Simulation summary

We ran CCSD(T)//ωB97X-D3(BJ) on the silylation channel of the gas-phase ZnCl₂ + SiHCl₃ reaction leading to Zn(SiCl₃)Cl + HCl (remark: not checked against measurements; its basis overbinds saddles with such heavy atoms, so the barrier is probably too low) and found that its activation enthalpy at 298 K (from separated reactants, singlet path) is 189.4 kJ/mol.

When the gas-phase reaction HfCp(NMe2)3 + HF → HfCpF(NMe2)2 + HNMe2 is calculated with ωB97M-V//PBE0-D3(BJ) (remark: not checked against measurements; the reactants first form a complex; the barrier from the reactants' complex may be much higher), the activation enthalpy at 298 K (one step, from separated reactants) is -51.0 kJ/mol, the Gibbs energy of activation at 298 K and 1 bar (one step, from separated reactants) is -2 kJ/mol, the Gibbs energy of activation at 500 K and 1 bar (one step, from separated reactants) is 31 kJ/mol and the Gibbs energy of activation at 700 K and 1 bar (one step, from separated reactants) is 64 kJ/mol.

We ran r2SCAN-D4//ωB97X-D3(BJ) on the gas-phase oxidative addition Ru(CO)4 + CH3OH → RuH(CH3O)(CO)4 (remark: the same calculation in ωB97M-V missed its lab check on activation energies) and found that its activation enthalpy at 298 K (from separated reactants, singlet path) is 51.1 kJ/mol.

When the gas-phase reaction SiF3(NEt2) → SiHF3 + EtN=CHMe is calculated with ωB97M-V//PBE0-D3(BJ) (remark: not checked against measurements), the activation enthalpy at 298 K (one step) is 292.7 kJ/mol, the Gibbs energy of activation at 298 K and 1 bar (one step) is 295 kJ/mol, the Gibbs energy of activation at 500 K and 1 bar (one step) is 297 kJ/mol and the Gibbs energy of activation at 700 K and 1 bar (one step) is 298 kJ/mol.

When the gas-phase protolysis MoH2Cp2 + HI → MoHCp2I + H2 is calculated with PW6B95-D3(BJ)//ωB97X-D3(BJ) (remark: the same calculation in ωB97M-V missed its lab check on activation energies), the activation enthalpy at 298 K (from separated reactants, singlet path) is 57.7 kJ/mol.

We ran ωB97M(2)//PBE0-D3(BJ) on the gas-phase reaction TeH(NEtMe) → TeH(NHMe) + C2H4 (remark: not checked against measurements) and found that its activation enthalpy at 298 K (one step) is 271.3 kJ/mol.

When the gas-phase reaction SiH3(OEt) → SiH2 + EtOH is calculated with CCSD(T)//PBE0-D3(BJ) (remark: not checked against measurements), the activation enthalpy at 298 K (one step) is 319.4 kJ/mol.

We ran CCSD(T)//PBE0-D3(BJ) on the gas-phase reaction B(OtBu)3 + HF → BF(OtBu)2 + tBuOH (remark: not checked against measurements; the barrier from the reactants' complex may be much higher) and found that its activation enthalpy at 298 K (one step, from separated reactants) is 73.9 kJ/mol.